Computed values

At the r²SCAN level, nitrogen substituting for oxygen in amorphous InGaZnO4 (charge +1, as N bonded to an O, with O bonded to Ga at 1.92 Å, Zn at 2.08 Å, and N bonded to Ga at 1.88 Å, Zn at 1.89 Å, Zn at 1.99 Å) (remark: a learned potential made the glass) shows a O-N bond length of 1.555 Å, a highest harmonic wavenumber of the defect's atoms, with the host held of 776 cm-1, a Bader charge of that O of -0.91 e and a Bader charge of that N of -0.92 e.